First-principles data

| Formula | Case | Method | Remark | Result |
|---|---|---|---|---|
| methylated amorphous SiO₂ with 2.8 × 10¹⁴ Si-CH₃/cm² and 1.4 × 10¹⁴ OH/cm² (SiOCH model) | reaction O-H* + SiMe3(NEt2) → O-SiMe3* + HNEt2 (SiMe3(NEt2) = (diethylamino)trimethylsilane), 1.45 nm² cell, gas at 10 Pa | transition-state theory on optB88-vdW//r2SCAN+rVV10 | r2SCAN+rVV10 missed its lab check on sticking probabilities; one patch of a glass that a learned potential made; the slab may have a lower form | log10 of the net rate per site in s⁻¹ at 150 °C, ignoring competing reactions 2.7; log10 of the net rate per site in s⁻¹ at 250 °C, ignoring competing reactions 1.6; log10 of the net rate per site in s⁻¹ at 350 °C, ignoring competing reactions 0.9; log10 of the net rate per site in s⁻¹ at 450 °C, ignoring competing reactions 0.3 |
| a-HfO₂ with an OH site density of 6.7 sites/nm² | reaction [C5HF6O2]* + HfCp(NMe2)3 → NMe2* + [C5HF6O2]Hf(C5H5)(NMe2)2* (HfCp(NMe2)3 = (cyclopentadienyl)tris(dimethylamido)hafnium) at a full inhibitor layer of hexafluoroacetylacetone (enol) (bound by Hhfac + OH* → C5HO2F6* + H2O; 2.5 per nm²), less one molecule per cell,, 1.19 nm² cell, gas at 10 Pa | transition-state theory on rev-vdW-DF2//r2SCAN+rVV10 | not checked against measurements; from a constrained structure, not a true saddle; one patch of a glass that a learned potential made; the product can fall back, so it assumes a further step that takes 1 s; the reference layer relaxed to a lower form; with estimated vibrations | log10 of the net rate per site in s⁻¹ at 150 °C, ignoring competing reactions -23.9; log10 of the net rate per site in s⁻¹ at 250 °C, ignoring competing reactions -21.1; log10 of the net rate per site in s⁻¹ at 350 °C, ignoring competing reactions -20.8 |
| bare Ru(0001) surface | reaction [C4H7O]* + Ru(chd)(CO)3 → [C4H7O]Ru(chd)(CO)2* + CO (Ru(chd)(CO)3 = tricarbonyl(1,3-cyclohexadiene)ruthenium) at a full inhibitor layer of butanal (bound by butanal → C4H7O* + ½ H2; 3.8 per nm²), 1.57 nm² cell, gas at 10 Pa | transition-state theory on r2SCAN+rVV10 | not checked against measurements; an unconfirmed saddle; with estimated vibrations | log10 of the net rate per site in s⁻¹ at 150 °C, ignoring competing reactions -26.0; log10 of the net rate per site in s⁻¹ at 250 °C, ignoring competing reactions -21.8; log10 of the net rate per site in s⁻¹ at 350 °C, ignoring competing reactions -18.9 |
| a-Al₂O₃ with an OH site density of 7.2 sites/nm² | reaction OH* + CF3COOH → O2CCF3* + H2O, 1.11 nm² cell, gas at 10 Pa | transition-state theory on ωB97M-V//r2SCAN+rVV10 | r2SCAN+rVV10 missed its lab check on sticking probabilities; no saddle was found; one patch of a glass that a learned potential made; the slab has a lower form; with estimated vibrations | log10 of the net rate per site in s⁻¹ at 150 °C, ignoring competing reactions 2.4; log10 of the net rate per site in s⁻¹ at 250 °C, ignoring competing reactions 2.3; log10 of the net rate per site in s⁻¹ at 350 °C, ignoring competing reactions 2.2; log10 of the net rate per site in s⁻¹ at 450 °C, ignoring competing reactions 2.1 |
| amorphous Si3N4 with 4.3 NH2 and 4.3 NH per nm² | reaction N-H* + MoOF4 → N-MoOF3* + HF at a full inhibitor layer of acetylacetone (enol) (bound by Hacac + NH2* → C5H7O2* + NH3; 3.4 per nm²), less one molecule per cell,, 1.16 nm² cell, gas at 10 Pa | transition-state theory on r2SCAN+rVV10 | not checked against measurements; its edge-sharing tetrahedra may be unusually reactive; one patch of a glass that a learned potential made; the slab has a lower form; with estimated vibrations | log10 of the net rate per site in s⁻¹ at 250 °C, ignoring competing reactions -6.0; log10 of the net rate per site in s⁻¹ at 400 °C, ignoring competing reactions -4.8; log10 of the net rate per site in s⁻¹ at 550 °C, ignoring competing reactions -3.9 |
| bare TiN(100) slab | reaction Ru(chd)(CO)3 → C9H7O3Ru* + H* (by C-H scission, on the surface's metal atoms; Ru(chd)(CO)3 = tricarbonyl(1,3-cyclohexadiene)ruthenium) at a full inhibitor layer of butanethiol (bound by BuSH → C4H9S* + ½ H2; 5.6 per nm²), less one molecule per cell,, 1.78 nm² cell, gas at 10 Pa | transition-state theory on rev-vdW-DF2//r2SCAN+rVV10 | not checked against measurements; from a constrained structure, not a true saddle; the final products' energy is unknown; the reference layer relaxed to a lower form; with estimated vibrations | log10 of the net rate per site in s⁻¹ at 150 °C, ignoring competing reactions -34.8; log10 of the net rate per site in s⁻¹ at 250 °C, ignoring competing reactions -28.6; log10 of the net rate per site in s⁻¹ at 350 °C, ignoring competing reactions -24.2 |
| bare Cu(111) surface | reaction [C11H19O2]* + Hf(NMe2)4 → NMe2* + [C11H19O2]Hf(NMe2)3* (Hf(NMe2)4 = tetrakis(dimethylamido)hafnium) at a full inhibitor layer of 2,2,6,6-tetramethyl-3,5-heptanedione (enol) (bound by Hthd → C11H19O2* + ½ H2; 1.3 per nm²), 1.48 nm² cell, gas at 10 Pa | transition-state theory on rev-vdW-DF2//r2SCAN+rVV10 | not checked against measurements; a product has no bond to the surface, and might desorb; an unconfirmed saddle; the product can fall back, so it assumes a further step that takes 1 s; with estimated vibrations | log10 of the net rate per site in s⁻¹ at 150 °C, ignoring competing reactions 3.3; log10 of the net rate per site in s⁻¹ at 250 °C, ignoring competing reactions -0.8; log10 of the net rate per site in s⁻¹ at 350 °C, ignoring competing reactions -3.6 |
| bare W(110) surface | reaction MoF6 → MoF6* (between the inhibitors) at a full inhibitor layer of pyridine (bound by pyridine → C5H4N* + ½ H2; 4.7 per nm²), less one molecule per cell,, 1.48 nm² cell, gas at 10 Pa | transition-state theory on optB88-vdW//r2SCAN+rVV10 | not checked against measurements; from a constrained structure, not a true saddle; other bonds change too; the adsorbed precursor is ionized, so this holds only at about one per cell; the inhibitors move aside, over an unknown barrier; the top may be a constrained point on the way into the layer; with estimated vibrations | log10 of the net rate per site in s⁻¹ at 250 °C, ignoring competing reactions 4.2; log10 of the net rate per site in s⁻¹ at 400 °C, ignoring competing reactions 4.0; log10 of the net rate per site in s⁻¹ at 550 °C, ignoring competing reactions 3.1 |
| H-terminated Si(110) (one H per top-layer Si atom) | reaction Si-H* + MoO2Cl2 → Si-MoO2Cl* + HCl, 1.25 nm² cell, gas at 10 Pa | transition-state theory on HSE06-D3(BJ)//r2SCAN+rVV10 | r2SCAN+rVV10 missed its lab check on sticking probabilities; a higher saddle may lie on the way; a spin crossing wasn't calculated; from a constrained structure, not a true saddle; the product isn't quite the equation's; with estimated vibrations | log10 of the net rate per site in s⁻¹ at 150 °C, ignoring competing reactions -3.9; log10 of the net rate per site in s⁻¹ at 250 °C, ignoring competing reactions -3.3; log10 of the net rate per site in s⁻¹ at 350 °C, ignoring competing reactions -2.8; log10 of the net rate per site in s⁻¹ at 450 °C, ignoring competing reactions -2.4 |
| bare Mo(110) surface | reaction Mo(PhEt)2 → C16H19Mo* + H* (by C-H scission; Mo(PhEt)2 = bis(ethylbenzene)molybdenum) at a full inhibitor layer of (dimethylamino)trimethylsilane (bound by SiMe3(NMe2) → SiC5H14N* + ½ H2; 2.0 per nm²), 1.54 nm² cell, gas at 10 Pa | transition-state theory on rev-vdW-DF2//r2SCAN+rVV10 | not checked against measurements; a structure isn't fully relaxed; an unconfirmed saddle; assumes that the H is carried off; with estimated vibrations | log10 of the net rate per site in s⁻¹ at 150 °C, ignoring competing reactions -7.5; log10 of the net rate per site in s⁻¹ at 250 °C, ignoring competing reactions -6.5; log10 of the net rate per site in s⁻¹ at 350 °C, ignoring competing reactions -5.7 |
| wurtzite-structure (B4) CoO(0001) with 5.7 bridging OH per nm², standing in for the native oxide of cobalt | reaction [C2H3O2]* + Hf(NMe2)4 → NMe2* + [C2H3O2]Hf(NMe2)3* (Hf(NMe2)4 = tetrakis(dimethylamido)hafnium) at a full inhibitor layer of acetic acid (bound by AcOH + OH* → C2H3O2* + H2O; 5.7 per nm²), less one molecule per cell,, 1.40 nm² cell, gas at 10 Pa | transition-state theory on r2SCAN+rVV10 | not checked against measurements; from a constrained structure, not a true saddle; other bonds change too; the product can fall back, so it assumes a further step that takes 1 s; the top may be a constrained point on the way into the layer; with estimated vibrations | log10 of the net rate per site in s⁻¹ at 150 °C, ignoring competing reactions -20.5; log10 of the net rate per site in s⁻¹ at 250 °C, ignoring competing reactions -18.2; log10 of the net rate per site in s⁻¹ at 350 °C, ignoring competing reactions -18.1 |